DFT results

O absorbed interstitially just under the (111) surface of Rh (1.8 O/nm², most stable site at a depth of 2.15–4.3 Å) was studied in r2SCAN+rVV10 on rescaled rev-vdW-DF2 geometries (remark: the same calculation in rev-vdW-DF2 missed its lab check on pure metals; the slab may have a lower magnetic state), where its O absorption energy relative to H2O(g) − H2(g) (negative if exothermic) equals 3.46 eV and its energy relative to the O adatom equals 3.33 eV.